reaction Ir(EtCp)(CO)2* → Ir(EtCp)(CO)* + CO* on Ir(111) precovered with 7.4 O per nm², slab cell with a surface area of 1.61 nm² by optB88-vdW//rev-vdW-DF2 (remark: the same calculation in rev-vdW-DF2 missed its lab check on clean surfaces' barriers; the saddle has no imaginary mode on a rigid slab; it binds differently on the clean surface) -> energy of the transition state less that on the clean surface, both relative to the gas 1.97 eV